Simulation summary

AlN, B–Mg defect pair (B_Al–Mg_Al), charge +1, spin 1, about Cs symmetry, nucleus: Al with 4 N at 1.87 to 1.91 Å, 5.88 Å from the atom with the most spin, mean of 2 alike; r2SCAN on HSE06 geometries (remark: the isotropic part lacks core polarization); isotropic ²⁷Al hyperfine coupling a -11.4 MHz; axial ²⁷Al hyperfine coupling b (A∥ = a + 2b) 0.33 MHz
α-Al2O3 [R-3c], Ca on Al's site next to Zr on Al's site, charge -1, spin 1/2, about C3 symmetry, nucleus: Al with 6 O at 1.81 to 2.00 Å, 2.89 Å from the atom with the most spin, mean of 3 alike; PBEsol on HSE06 geometries (remark: the isotropic part lacks core polarization); isotropic ²⁷Al hyperfine coupling a 10.5 MHz; axial ²⁷Al hyperfine coupling b (A∥ = a + 2b) 0.49 MHz
zircon-type ZrSiO4, Al-on-Si substitution, charge +1, spin 1, about C2 symmetry, nucleus: Al with 4 O at 1.68 to 1.79 Å, part of the defect, 1.79 Å from the atom with the most spin; HSE06 hybrid DFT (remark: a lower, rearranged state exists; the isotropic part lacks core polarization); isotropic ²⁷Al hyperfine coupling a -22.5 MHz; axial ²⁷Al hyperfine coupling b (A∥ = a + 2b) 0.81 MHz
HfZrO4 [Pc], Al–W defect pair (Al_Hf–W_Hf), polar orthorhombic phase, Hf and Zr in alternate (001) planes, charge -2, spin 3/2, about C1 symmetry, nucleus: Al with 6 O at 1.87 to 2.12 Å, part of the defect, 3.71 Å from the atom with the most spin; r2SCAN on HSE06 geometries (remark: the isotropic part lacks core polarization); isotropic ²⁷Al hyperfine coupling a 1.66 MHz; axial ²⁷Al hyperfine coupling b (A∥ = a + 2b) 0.44 MHz
alpha-quartz GeO2 [P3121], Al on Ge's site, charge 0, spin 1/2, about C1 symmetry, nucleus: Al with 4 O at 1.70 to 1.87 Å, part of the defect, 1.87 Å from the atom with the most spin; HSE06 hybrid DFT (remark: HSE06, which gave the structure, may spread the hole too far; the isotropic part lacks core polarization); isotropic ²⁷Al hyperfine coupling a -23.9 MHz; axial ²⁷Al hyperfine coupling b (A∥ = a + 2b) 0.92 MHz